Within rev-vdW-DF2//r2SCAN+rVV10, the etch step (*NH)2(*O)SiF + H2O(g) → (*NH)2SiF(OH) + *OH (H2O breaking the Si-O back bond; NH in place of two of the site's O neighbours) on single-silanol-terminated (101) surface of α-cristobalite SiO2 with a hydroxyl density of 4.9 nm⁻² (periodic slab with a lateral area of 1.63 nm²) (remark: r2SCAN+rVV10 missed its lab check on barriers) is found to have an Ea (from the adsorbed state) of 1.84 eV, a transition-state energy relative to the separated reactants of 1.18 eV and a backward activation energy Ea,b of 1.00 eV.
Within r2SCAN+rVV10, the reaction SiCl2(g) → SiCl2* (addition to dangling bonds; the Si atom bridges the two sites) at an atom of a step's edge and a top atom bonded to it (bare C and bare Si) on 4H-polytype SiC, (0001) surface with bilayer steps, remaining dangling bonds terminated by H (2.62 nm² slab cell) (remark: this method missed its lab check on barriers; no saddle was found) is found to have an Ea (relative to the path's starting point) of 0.00 eV.
The reaction SiCl4 → SiCl3* + Cl* (dissociative adsorption) on pristine Ru(0001) surface (1.01 nm² slab cell) was studied in r2SCAN+rVV10 (remark: this method missed its lab check on barriers), where its Ea from the adsorbed state equals 0.24 eV, its transition-state energy relative to the separated reactants equals -0.57 eV and its energetic span of the reaction path (largest rise from any state to a later one) equals 0.24 eV.
The reaction [CH3O]* + Ru(EtCp)(dmpd) → dmpd* + [CH3O]Ru(EtCp) (Ru(EtCp)(dmpd) = (2,4-dimethylpentadienyl)(ethylcyclopentadienyl)ruthenium) at a full inhibitor layer of trimethoxy(propyl)silane (bound by Si(nPr)(OMe)3 → SiC5H13O2* + CH3O*; 1.7 per nm²) on bare TiN(100) surface (lateral cell area: 1.78 nm²) was studied in optB88-vdW//r2SCAN+rVV10 (remark: not checked against measurements; from a constrained structure, not a true saddle; its electronic state is in doubt), where its activation barrier relative to the adsorbed state equals 5.16 eV.
The reaction Cl* + H* → HCl(g) (recombinative desorption) at neighbouring atoms of two dimers in one row (Si-Cl and Si-H) on otherwise H-covered Si(001)-2×1, strained by +1.5% in its plane (2.44 nm² cell) was studied in r2SCAN+rVV10 (remark: this method missed its lab check on barriers; a lower path may exist), where its E_act equals 2.98 eV, its activation energy of the reverse reaction starting from the adsorbed products equals 0.05 eV and its overall activation energy, largest rise from any state to a later one, with desorption included equals 3.13 eV.
Within rev-vdW-DF2//r2SCAN+rVV10, the reaction SiMe2(NMe2)2 → SiMe2(NMe2)* + NMe2* (dissociative adsorption) on clean monoclinic HfO2(-111) (1.31 nm² slab cell) (remark: r2SCAN+rVV10 missed its lab check on barriers; the saddle may be that of another motion) is found to have an Ea from the adsorbed state of 0.42 eV, a transition-state energy relative to the separated reactants of -1.19 eV, a ΔE‡_rev of 0.32 eV and an energetic span of the reaction path (largest rise from any state to a later one) of 0.42 eV.
Within optB88-vdW//r2SCAN+rVV10, the reaction C5H7O2* + NH3 → Hacac + NH2* at a full inhibitor layer of acetylacetone (enol) (bound by Hacac → C5H7O2* + ½ H2; 2.7 per nm²) on bare Cu(111) (1.48 nm² cell) (remark: r2SCAN+rVV10 missed its lab check on layers' densities and losses; includes a rearrangement of the surface; other bonds change too) is found to have an activation barrier relative to the adsorbed state of 0.90 eV.
The reaction Si2H5* → SiH* + SiH4(g) (elimination from an adsorbed fragment; the group's SiH3 leaves with one of its own H atoms) at two bonded surface atoms (Ge-Si2H5 and Ge-H) on H-covered Ge(110) surface, apart from the reacting sites (1.36 nm² slab cell) was studied in RPBE//r2SCAN+rVV10 (remark: not checked against measurements), where its E_act equals 1.60 eV, its activation energy of the reverse reaction starting from the adsorbed products equals 0.05 eV and its overall activation energy, largest rise from any state to a later one, with desorption included equals 1.60 eV.
The reaction Cl* + SiH4 → H* + SiH3Cl on (2×1)-reconstructed Si0.5Ge0.5(100) with each dimer atom capped by one Cl (lateral cell area: 1.22 nm²) was studied in rev-vdW-DF2//r2SCAN+rVV10 (remark: r2SCAN+rVV10 missed its lab check on barriers; one random arrangement of the alloy), where its activation barrier relative to the adsorbed state equals 1.23 eV and its transition-state energy relative to the separated reactants equals 1.10 eV.
The etch step *Al + *OH + HF(g) + HF(g) → *Al-F + HF(g) + H2O(g) (HF turning OH into H2O, with a second HF as the proton's relay) on AlN(0001) with 3 OH + 1 H2O per four top-layer Al atoms, one on each (periodic slab with a lateral area of 1.00 nm²) was studied in RPBE//r2SCAN+rVV10 (remark: not checked against measurements; a higher saddle may lie on the way; other bonds change too; the polar slab has an unscreened field; the saddle covers only a later part of the step; the surface is metastable, as it has a lower form), where its Ea (from the adsorbed state) equals 0.95 eV, its transition-state energy relative to the separated reactants equals 0.10 eV and its overall activation energy (maximum energy rise from any state to any later state, desorption included) equals 0.95 eV.
Within r2SCAN+rVV10, the etch step *MoO2 + *O → MoO3(g) (the Mo is an adatom, and takes O from the terrace) on Mo(110) with 0.9 O per nm² on its terrace (1.12 nm² cell) (remark: not checked against measurements) is found to have an E_act of 1.08 eV, a reverse barrier from an intermediate of 0.65 eV and an overall energy barrier, desorption included (largest energy rise from any state to any later state) of 7.58 eV.
The reaction ethanedithiol → S* + C2H4* + S* + H* + H* (in which further bonds part too; ethanedithiol = 1,2-ethanedithiol) on pristine W(110) (lateral cell area: 1.13 nm²) was studied in rev-vdW-DF2//r2SCAN+rVV10 (remark: r2SCAN+rVV10 missed its lab check on barriers; other bonds change too; the saddle covers only part of the step; the saddle may be that of another motion), where its activation barrier relative to the adsorbed state equals 0.28 eV and its transition-state energy relative to the separated reactants equals -2.45 eV.